{"formula": "chlorine incorporated in place of oxygen in an amorphous Ga-Zn-O network (Ga-to-Zn ratio of 5 to 1)", "case": "site mean", "xc": "r²SCAN", "remark": "a learned potential made the glass; not checked against measurements; the sites that gave a value needn't be typical", "energy of reaction of ½Cl2 with the oxygen vacancy of charge +2 to give a filled site of charge +1 (Fermi level at the bottom of the conduction band, negative if energetically favourable) [eV]": -1.72}
{"formula": "F on O's site in amorphous In-Zn oxide (In:Zn = 1:3)", "case": "at an O site originally bonded to Zn at 1.99 Å, Zn at 2.02 Å, In at 2.13 Å, In at 2.30 Å", "xc": "DD-PBE0", "remark": "a learned potential made the glass; not checked against measurements; one site in one model; includes a lasting rearrangement of the glass", "energy of reaction of ½F2 with the oxygen vacancy of charge 0 to give a filled site of charge +1 (Fermi level at the bottom of the conduction band, negative if energetically favourable) [eV]": -4.44, "energy of reaction of ½F2 with the oxygen vacancy of charge +2 to give a filled site of charge +1 (Fermi level at the bottom of the conduction band, negative if energetically favourable) [eV]": -4.79}